First-principles data

Q: What does r²SCAN give for oxygen-deficient ferroelectric o-phase Hf₀.₅Zr₀.₅O₂ (Pca2_1), uncompensated, O-site vacancy fraction 3.12% (ε_biax = +2%, (111) film, one Hf₁₆Zr₁₆O₆₂ SQS, monodomain, axes: 1 long, 3 along P (P = 0 in fluorite)) (remark: not checked against measurements)?
A: The elastic tensor component C44 is 83 GPa, the elastic tensor component C55 is 68 GPa and the elastic tensor component C66 is 111 GPa.

Task: estimate the B2GP-PLYP-D3(BJ)//ωB97X-D3(BJ) result for the gas-phase ion-pair formation e⁻ + AlMe2(NH3) → AlMe2⁻ + NH3⁺ + e⁻ (remark: not checked against measurements).
Answer: thermochemical threshold Eth(0 K) 10.06 eV